{"compound": "Ti2CoNi2Si4", "space_group": "P-3m1", "method": "LDA", "D(E) averaged from about 0.4 eV below to about 0.4 eV above E_F [states/eV per atom]": 0.480}
{"compound": "MgZrNi2", "space_group": "Fm-3m", "system": "(110) surface, 4.4 Å film", "method": "r2SCAN", "nearest-neighbor distance averaged over all atoms [Å]": 2.491, "z_max − z_min of the slab's atomic positions [Å]": 2.662, "min. internuclear distance [Å]": 2.452}
{"compound": "skutterudite iridium triarsenide", "system": "Pb at the As position (Pb(As)), 1 in 24", "method": "r2SCAN", "substitution energy [eV]": 1.86}
{"compound": "silicon dioxide", "space_group": "Ibam", "system": "Ir at the Si position (Ir(Si)) (site 1 of 2), 8.33% Ir", "method": "HSEsol", "calculated widest band gap in the vicinity of the Fermi level [eV]": 2.428, "calculated HOMO-LUMO energy gap ΔE_HL [eV]": 2.428, "total magnetic moment per cell [μB]": 1, "maximum atom-resolved spin moment [μB]": 0.474, "lab value": "undoped SiO2 (amorphous, fused silica): band gap 8.9 eV"}